First-principles data

Mn3FeAl6 (space group Amm2)
functional: PET-OMat-S (machine-learned potential)
shear modulus (Hill average): 51.33 GPa
Young's modulus (Hill average): 134.4 GPa
highest zone-centre vibration of the computed cell: 385.6 cm⁻¹
energy of mixing from Fe2Al3 and Mn2Al3 in the I4/mmm structure: 8.022 meV/atom
Poisson's ratio (Hill average): 0.309
longitudinal speed of sound in a polycrystal: 6.173 km/s

LiBaAlSb2 (space group I-4m2)
functional: MACE-MPA-0 (machine-learned potential)
shear modulus (Hill average): 15.45 GPa
Young's modulus (Hill average): 40.08 GPa
elastic constant C11: 60.82 GPa
elastic constant C12: 20.97 GPa
elastic constant C13: 21.68 GPa
elastic constant C33: 47.93 GPa

Fe2AsPTe2 (space group P-1)
functional: HSEsol
shear modulus (Hill average): 117.7 GPa
Young's modulus (Hill average): 275.2 GPa
highest zone-centre vibration of the computed cell: 435.8 cm⁻¹
energy of mixing from FePTe and FeAsTe in the P21/c structure: 8.124 meV/atom
Poisson's ratio (Hill average): 0.169
longitudinal speed of sound in a polycrystal: 6.095 km/s

Ti4GaAlN2 (space group P-6m2)
functional: PET-MAD-S 1.6 (machine-learned potential)
shear modulus (Hill average): 118.2 GPa
Young's modulus (Hill average): 276.8 GPa
elastic constant C11: 273.1 GPa
elastic constant C12: 46.40 GPa
elastic constant C13: 82.15 GPa
elastic constant C33: 298.0 GPa

Au2Cd (space group Immm)
functional: PET-OMAD-S (machine-learned potential)
shear modulus (Hill average): 20.71 GPa
Young's modulus (Hill average): 58.83 GPa
Poisson's ratio (Hill average): 0.420
longitudinal speed of sound in a polycrystal: 3.088 km/s
transverse speed of sound in a polycrystal: 1.144 km/s
elastic Debye temperature: 148.3 K

Rb2BaMgSb2 (space group P-4m2)
functional: PET-OMAD-S (machine-learned potential)
shear modulus (Hill average): 7.31 GPa
Young's modulus (Hill average): 19.24 GPa
elastic constant C11: 26.26 GPa
elastic constant C12: 14.66 GPa
elastic constant C13: 12.00 GPa
elastic constant C33: 27.61 GPa

SnPt2S4Se2 (space group P3m1)
functional: rVV10
shear modulus (Hill average): 26.82 GPa
Young's modulus (Hill average): 67.60 GPa
elastic constant C11: 152.9 GPa
elastic constant C12: 46.59 GPa
elastic constant C13: 26.40 GPa

Mg2Hg3Zn3S8 (space group P3m1)
functional: PET-OMAD-S+D3(BJ) (machine-learned potential)
shear modulus (Hill average): 18.49 GPa
Young's modulus (Hill average): 50.82 GPa
elastic constant C11: 89.97 GPa
elastic constant C12: 54.82 GPa
elastic constant C13: 50.56 GPa
elastic constant C33: 119.2 GPa